First-principles data

At the LDA level, Ti3WSi4 (space group Pm) shows a density of states N(E) averaged over approximately EF ± 0.2 eV of 0.569 states/eV per atom.
At the PBE level, AlAs (space group P6_3/mmc, No. 194) (P = 2 GPa) shows a density of states N(E) averaged over approximately EF ± 0.2 eV of 0.220 states/eV per atom and an average Fermi velocity of 5.959 10⁵ m/s.
At the LDA level, In2SbBi (space group P4mm) (-2.4% biaxial strain in the (110) plane) (remark: doubtful) shows a density of states N(E) averaged over approximately EF ± 0.2 eV of 0.301 states/eV per atom and an E(ε) − E(0) of 6.578 meV atom⁻¹.
According to PBE, AsBaNi2Sb (space group I4mm, No. 107) has a density of states N(E) averaged over approximately EF ± 0.2 eV of 0.699 states/eV per atom.
According to SCAN, IrRu3 (space group P-3m1, No. 164) (under biaxial strain of +1% in the (11-20) plane) has a density of states N(E) averaged over approximately EF ± 0.2 eV of 0.790 states/eV per atom.
At the LDA level, N2TaW (space group P3m1, No. 156) (uniaxial [0001] strain of +2%) shows a density of states N(E) averaged over approximately EF ± 0.2 eV of 0.781 states/eV per atom, an average Fermi velocity of 2.634 10⁵ m/s, an E(ε) − E(0) of 5.055 meV atom⁻¹ and a σ_uniaxial (tensile > 0) of 6.445 GPa.
Experimentally, unstrained CoFe (CuZn type, Pm-3m) has an ordered moment of 3 μB (for Fe, ordered state). At the PBEsol level, CoFe (space group Pm-3m) (-1% uniaxial strain along [111]) shows a density of states N(E) averaged over approximately EF ± 0.2 eV of 0.755 states/eV per atom, a spin polarization around the Fermi energy of -65.20 %, a max. atomic spin moment ms of 2.674 μB, an E(ε) − E(0) of 1.292 meV atom⁻¹ and a σ_uniaxial (tensile > 0) of -3.737 GPa.
At the r2SCAN level, TiMoN2 (space group P-3m1) (on the lattice of ZrMoN2) shows a density of states N(E) averaged over approximately EF ± 0.2 eV of 0.398 states/eV per atom and an average Fermi velocity of 3.039 10⁵ m/s.
According to LDA, MoS4Zr (space group P2/m, No. 10) has a density of states N(E) averaged over approximately EF ± 0.2 eV of 0.700 states/eV per atom and a max. atomic spin moment ms of 0.000 μB.
According to PBEsol, a sheet of NbSSe (in-plane εxx = εyy = +1.5%) has a density of states N(E) averaged over approximately EF ± 0.2 eV of 0.921 states/eV per atom, an E(ε) − E(0) of 5.702 meV atom⁻¹ and an avg. in-plane σ2D (tension > 0) of 1.947 N/m.
According to PW91, CMoSZr (space group P-6m2, No. 187) has a density of states N(E) averaged over approximately EF ± 0.2 eV of 0.511 states/eV per atom.
According to PBE, a sheet of O2Rh (in-plane εxx = εyy = +2%) has a density of states N(E) averaged over approximately EF ± 0.2 eV of 1.023 states/eV per atom, an E(ε) − E(0) of 11.67 meV atom⁻¹ and an avg. in-plane σ2D (tension > 0) of 3.289 N/m.
According to r2SCAN, N5Nb3Ti2 (space group C2/m, No. 12) (uniaxial [100] strain of +2%) has a density of states N(E) averaged over approximately EF ± 0.2 eV of 0.401 states/eV per atom, an E(ε) − E(0) of 2.718 meV atom⁻¹ and a σ_uniaxial (tensile > 0) of 5.019 GPa.
At the PBE level, rock-salt CSi (ε_biax = +3% in the (001) plane, all other strains zero) shows a density of states N(E) averaged over approximately EF ± 0.2 eV of 0.191 states/eV per atom, an average Fermi velocity of 5.329 10⁵ m/s, an E(ε) − E(0) of 23.46 meV atom⁻¹ and a ⟨σ∥⟩ (tension positive) of 14.10 GPa.
According to r2SCAN, Ge2NbTi (space group Cmmm, No. 65) (under biaxial strain of -0.5% in the (001) plane) has a density of states N(E) averaged over approximately EF ± 0.2 eV of 0.485 states/eV per atom, an average Fermi velocity of 4.396 10⁵ m/s, an E(ε) − E(0) of 0.489 meV atom⁻¹ and a ⟨σ∥⟩ (tension positive) of -0.916 GPa.
According to PBE, GePb3Sn2 (space group Imm2, No. 44) has a density of states N(E) averaged over approximately EF ± 0.2 eV of 0.255 states/eV per atom.